Calculated properties

compound  symmetry  method  holes' deformation potential [eV]
rhombohedral ZnInAsSe  R3m, #160  strained cells' levels (r2SCAN, without spin-orbit coupling)  3.1